Within r²SCAN, an In atom (bonded to 6 O; 2.79 Å from the defect) at an O vacancy holding one H (charge -1; as H on metal; the missing O was bonded to 2 In, 1 Ga and 1 Zn; nearest metals Zn at 1.9 Å, Ga at 2.0 Å, In at 2.6 Å, In at 2.8 Å and Ga at 3.2 Å) in amorphous InGaZnO4 of low density (5.53 g/cm³) (remark: not checked against measurements; a learned potential made the glass; metals trap two of the electrons, and in HSE06 such forms are almost never as stable as charge +1; without the cell's charged background, about 0.2 eV higher per unit of positive charge; with the core hole its sign may differ) is found to have an initial-state In 1s binding-energy shift (relative to its element's mean in the defect-free film) of 0.25 eV and an initial-state In 1s binding-energy shift (relative to the same atom without the defect) of 0.07 eV.